Computed values

A Si atom (in C3H9Si; bonded to 3 C, and to O of the surface) of the adsorbed product of the step O-H* + SiMe3(NMe2) → O-SiMe3* + HNMe2 on hydroxylated w-ZnO(10$\bar{1}$0), 3.0 OH_t + 3.0 OH_b + 3.0 H$_{2}$O per nm² (adsorbed at an areal density of 0.75/nm²) was studied in r²SCAN+rVV10 (remark: the product may have lower forms), where its bond length Si-C equals 1.87 Å, its bond length Si-O (to the surface) equals 1.65 Å and its height above the adsorbate-free surface's top heavy atom equals 1.6 Å.